First-principles data

Cs<sub>2</sub>CoS<sub>2</sub> [Ibam, #72]
functional: PBE
V/N: 32.5 Å³/atom

ordered Sn<sub>0.5</sub>Si<sub>0.5</sub>C [R3m, #160]
functional: PET-OMAD-S (machine-learned potential)
V/N: 13.1 Å³/atom